Computed values

cubic calcium copper titanate (Im-3), (001)-plane biaxial strain: -0.75% / PBE / max. atomic spin moment m<sub>s</sub> 0.559 μ_B / energy difference ΔE with respect to the unstrained lattice 1.694 meV atom⁻¹ / average in-plane stress (tensile positive) -3.156 GPa; vs measured: unstrained CaCu3Ti4O12 (perovskite-like, Im-3): ordered moment 1 μB (powder, for Cu, neutron diffraction)